Calculated properties

According to HSE, hydrogen interstitial near the interface between orthorhombic Hf₀.₅Zr₀.₅O₂(100) and amorphous SiO₂ (d = 2.8 Å from interface 2 into a-SiO₂, bonding: 1 O (q = +1), 1 Si + 1 Zr (q = -1)) (remark: one site in one model; shallow levels aren't counted; its depth differs with its charge) has an equilibrium defect charge state for E_F at the orthorhombic Hf₀.₅Zr₀.₅O₂ VBM of 1 e and a lowest-formation-energy charge state at the CBM of orthorhombic Hf₀.₅Zr₀.₅O₂ of -1 e.